First-principles data

wolframite-type ScTaO4 in P2/c, (010) surface, ending in 2 O over Sc, from the bulk band edges; HSE06 hybrid DFT; IP 8.11 eV